First-principles data

| crystal | space group | case | theory | remark | calculated bandgap energy [eV] | expt. |
|---|---|---|---|---|---|---|
| zinc-blende germanium carbide | - | under biaxial strain of -2.25% in the (110) plane, other dimensions fixed | HSE06@PBE | - | 2.2 | - |
| zinc-blende ZnS | F-43m | +3% shear strain between [110] and [001] | HSE06@PBE | - | 3.3 | unstrained ZnS (sphalerite, F-43m): band gap = 3.67 eV |
| RhCo2Ni | Pmm2 | +2.4% uniaxial strain along [010], other dimensions held | DFT (PBEsol) | - | 0.0 | - |
| monoclinic ordered Ta0.5Nb0.5Bi | Pc, no. 7 | - | LAK | - | 0.0 | - |
| pyrargyrite (silver thioantimonite) | R3c, no. 161 | pressure: 1 GPa | hybrid DFT (HSE06) | - | 1.6 | Ag3SbS3 (R3c) at ambient pressure: band gap = 1.9 eV (approximate) |
| hexagonal ordered GaTe0.75Se0.25 | P-6m2, no. 187 | - | PBE+D4 | doubtful: the gap is so narrow that the bands may be crossed or inverted | 0.1 | - |
| orthorhombic KLaO6Sn2 | Amm2, no. 38 | keeping the KLaTi2O6 lattice | HSEsol | - | 4.9 | - |
| monoclinic Si12Ta4TiZr | P2, no. 3 | - | DFT (PBE) | - | 0.0 | - |